In2MnO6Sn [R-3, no. 148]
functional: HSE06 hybrid DFT
calculated least direct gap: 1.82 eV
calculated band gap with spin-orbit coupling: 1.79 eV